First-principles data

formula  space group  method  shear modulus [GPa]  Young's modulus [GPa]
LaCuSi2  Cmcm, no. 63  r2SCAN  57  144
Sr4HgSi  I4mm  r2SCAN  11  28
Sc2Mg14N3  P-3m1, no. 164  r2SCAN  32  81
YCoN  P4_2/mmc, no. 131  r2SCAN  70  182
Ba2Ca2Zn3As3F5  R-3m, no. 166  r2SCAN  33  85
cubic perovskite SrNbO3  -  r2SCAN  90  233
LiBeAlO3  R3m, no. 160  r2SCAN  130  311
Ir2GaGe  Pmn2_1, no. 31  PBEsol  47  128
Li2TiS3  Fddd, no. 70  r2SCAN  38  93
SmY2Ta3O12  C2/c  r2SCAN  75  195
Heusler Ru2TiSn  Fm-3m, no. 225  r2SCAN+rVV10  127  322
HfTe2O6  C2/m, no. 12  r2SCAN  26  63